DFT results

hydroxylated monoclinic ZrO2(-111), with 4.5 bridging OH per nm², surface Zr atom (bonded to 6 O and H; 1.8 Å below the adsorbate-free surface's top heavy atom) beside intact adsorbed SiH2(NEt2)2, coverage 0.75 per nm² / PBEsol ΔSCF on r2SCAN+rVV10 geometries (remark: its lab check passed, but had no case like this; its calibration, in a metal, may not carry over; a bond of the surface opens; less sure for a transition metal in a compound) / Zr 3d5/2 BE (vs. E_vac of the adsorbate-free surface, one-point calibration to experiment) 185.86 eV